crystal  symmetry  case  theory  result
TiPdSi  P-62m, No. 189  (10-10)-oriented surface, 14.7 Å film  HSE06 hybrid DFT  DOS within ~0.2 eV of E_F 0.465 states/eV per atom
Ca2AlSi  Amm2, No. 38  -  DFT (PBEsol)  DOS within ~0.2 eV of E_F 0.372 states/eV per atom; average Fermi velocity 3.879 10⁵ m/s; G_H 33.63 GPa; Young's modulus E in the Hill approximation 81.36 GPa; Hill-averaged Poisson ratio 0.209; longitudinal wave speed c_L in a polycrystal 6.414 km/s
TiVGe  I4/mmm, No. 139  (001)-oriented surface, 20.8 Å film  r2SCAN meta-GGA  DOS within ~0.2 eV of E_F 0.662 states/eV per atom
Ti2V4W3  P-3m1, No. 164  (11-20)-oriented surface, 8.7 Å film  HSEsol  DOS within ~0.2 eV of E_F 0.944 states/eV per atom
NiSn  P63/mmc, No. 194  (10-10)-oriented surface, 13.6 Å film  DFT-LDA  DOS within ~0.2 eV of E_F 0.565 states/eV per atom
HfCoAl2  Cmcm, No. 63  (001)-oriented surface, 9.9 Å film  HISS  DOS within ~0.2 eV of E_F 0.191 states/eV per atom
CaPd2NiGa4  R-3m  (10-10) surface, 6.0 Å film  DFT (PBEsol)  DOS within ~0.2 eV of E_F 0.522 states/eV per atom
OsTlOCl4  C2/m, No. 12  sheet, 2 layers  rVV10  DOS within ~0.2 eV of E_F 0.574 states/eV per atom
Ni4Zn3Ge  I4/mmm, No. 139  -  DFT-LDA  DOS within ~0.2 eV of E_F 0.551 states/eV per atom
V4N3  I4/mmm  (100) surface, 10.1 Å film  r2SCAN meta-GGA  DOS within ~0.2 eV of E_F 0.663 states/eV per atom
PdCu2Sn2  P-6m2, No. 187  -  optB88-vdW  DOS within ~0.2 eV of E_F 0.298 states/eV per atom
HfPt2Cu  -  (100) film, about 8 Å thick ({110} on the underlying tetragonal axes), with Zn for the outermost Cu  HSE06 hybrid DFT  DOS within ~0.2 eV of E_F 0.664 states/eV per atom